DFT results

tetragonal La₂Rh₄SnSb₃ in P4̄m2 / r2SCAN+rVV10 / shear modulus μ: 42 GPa / tensile modulus: 115 GPa
monoclinic CaMg₃GeN₄ in Cm / r²SCAN / ionisation energy of a hydrogen-like donor: 23.1 meV / effective Bohr radius of a hydrogenic donor: 22.8 Å / static dielectric constant for point-charge screening: 13.6